Simulation summary

compound  space group  theory  V/N [A^3/atom]
orthorhombic titanium tungsten silicide TiWSi4  Amm2, #38  r2SCAN  13.9
orthorhombic intermetallic Fe2PtNi  Pmmm, #47  EAM (force field)  11.8